compound & space group & theory & mean bond length between the Ti site and its 4 nearest neighbours [Å] \\
\hline
MgZnTi2O6 & Cm & PBEsol & 1.825 \\
GeO$_6$Ti$_2$ & C2 & PBE & 1.818 \\